Computed values

| formula | symmetry | functional | remark | magnetic moment [μB per atom] |
|---|---|---|---|---|
| BiLuO6Te | P-31c | DFT-PBE | - | 0.00 |
| Br6GeZr | R-3 | HSE06+D3 | - | 0.00 |
| AlPt2 | Pnma | DFT (r2SCAN) | - | 0.00 |
| NiCl2 | P63mc | r2SCAN+U | the magnetic order is undecided | 0.00 |